DFT results

DFT-HSE06 run on S-site Co in free-standing 2H-MoS2 single layer (remark: a hybrid suits the metal reservoir poorly; not checked against measurements) finished: formation energy when neutral (from hcp Co and α-S) = 3.31 eV
rev-vdW-DF2 run on a vacancy of Se in free-standing monolayer GaSe (remark: not checked against measurements) finished: formation energy when neutral (from solid Se) = 2.48 eV, formation energy when neutral (Ga-rich) = 1.42 eV, formation energy when neutral (Se-rich) = 2.48 eV
DFT-HSE06 run on F_ad on the S-terminated surface of free-standing monolayer MoSSe (Janus 2H) (remark: not checked against measurements) finished: formation energy when neutral (from F2 gas) = -0.32 eV
r2SCAN+rVV10 run on free-standing hexagonal BN monolayer with one N atom replaced by O2 (remark: not checked against measurements) finished: formation energy when neutral (from O2 gas and N2 gas) = -1.45 eV
rev-vdW-DF2 run on C_S in a puckered GeS single layer without substrate (remark: a lower bound, as the guest's own compounds aren't counted; not checked against measurements) finished: formation energy when neutral (Ge-rich, with C from graphite) = 3.63 eV, formation energy when neutral (S-rich, with C from graphite) = 4.09 eV
rev-vdW-DF2 run on interstitial Pt inside the layer in free-standing monolayer 2H-WSe2 (remark: the same atoms are lower as another defect; not checked against measurements) finished: formation energy when neutral (from fcc Pt) = 4.21 eV
r2SCAN+rVV10 run on H_i (intralayer) in free-standing monolayer 1T-ZrS2 (remark: depends on the cell's size; the same atoms are lower as another defect; not checked against measurements) finished: formation energy when neutral (from H2 gas) = 1.65 eV
r2SCAN+rVV10 run on free-standing 2H-MoTe2 monolayer containing Zr_Mo beside V_Te (remark: a lower bound, as the guest's own compounds aren't counted; not checked against measurements) finished: formation energy when neutral (Mo-rich, with Zr from hcp Zr) = 0.87 eV, formation energy when neutral (Te-rich, with Zr from hcp Zr) = 0.54 eV
r2SCAN+rVV10 run on an adatom of Al on free-standing monolayer 1T-PtS2 (remark: the same atoms are lower as another defect; not checked against measurements) finished: formation energy when neutral (from fcc Al) = 1.27 eV
rev-vdW-DF2 run on Fe-for-Hf substitution in a freestanding 1T-phase HfS2 monolayer (remark: not checked against measurements) finished: formation energy when neutral (from bcc Fe and hcp Hf) = 4.85 eV
DFT-HSE06 run on Nb on W's site beside N on S's site in free-standing monolayer 2H-WS2 (remark: a lower bound, as the guest's own compounds aren't counted; not checked against measurements) finished: formation energy when neutral (W-rich, with Nb from bcc Nb and N from N2 gas) = -0.22 eV, formation energy when neutral (S-rich, with Nb from bcc Nb and N from N2 gas) = -1.59 eV
rev-vdW-DF2 run on Co on Pt's site in free-standing monolayer 1T-PtSe2 (remark: its spin or shape changed in this method; a lower bound, as the guest's own compounds aren't counted; not checked against measurements) finished: formation energy when neutral (Pt-rich, with Co from hcp Co) = 0.88 eV, formation energy when neutral (Se-rich, with Co from hcp Co) = 0.01 eV
DFT-HSE06 run on C substituting for In in free-standing monolayer InSe (remark: a lower bound, as the guest's own compounds aren't counted; not checked against measurements) finished: formation energy when neutral (In-rich, with C from graphite) = 5.27 eV, formation energy when neutral (Se-rich, with C from graphite) = 3.98 eV
rev-vdW-DF2 run on As on S's site in free-standing monolayer 1T-SnS2 (remark: not checked against measurements) finished: formation energy when neutral (from solid As and α-S) = 2.07 eV
rev-vdW-DF2 run on Al substituting for Ga in free-standing monolayer GaTe (remark: a lower bound, as the guest's own compounds aren't counted; not checked against measurements) finished: formation energy when neutral (Ga-rich, with Al from fcc Al) = -0.18 eV, formation energy when neutral (Te-rich, with Al from fcc Al) = -0.75 eV
rev-vdW-DF2 run on W-site Mo in free-standing 2H-WTe2 single layer (remark: not checked against measurements) finished: formation energy when neutral (from bcc Mo and bcc W) = -0.60 eV
DFT-HSE06 run on O-for-Se substitution in a freestanding 1T-phase SnSe2 monolayer (remark: a lower bound, as the guest's own compounds aren't counted; not checked against measurements) finished: formation energy when neutral (Sn-rich, with O from O2 gas) = -1.70 eV, formation energy when neutral (Se-rich, with O from O2 gas) = -1.09 eV
rev-vdW-DF2 run on vacancy of Cl in free-standing monolayer ZrNCl (β) (remark: depends on the cell's size; not checked against measurements) finished: formation energy when neutral (from Cl2 gas) = 3.51 eV
DFT-HSE06 run on an adatom of Li on free-standing monolayer 2H-MoSe2 (remark: depends on the cell's size; not checked against measurements) finished: formation energy when neutral (from bcc Li) = 0.07 eV